Computed values

| formula | space group | case | theory | result |
|---|---|---|---|---|
| Zn3Cd4MgS8 | P3m1, #156 | +1.6% strain applied along the [0001] axis | DD-r2SCANH | theoretical energy band gap 2.71 eV |
| Be6CdHgTe8 | F-43m | - | GGA-PBEsol | average volume per atom 25.0 A^3/atom |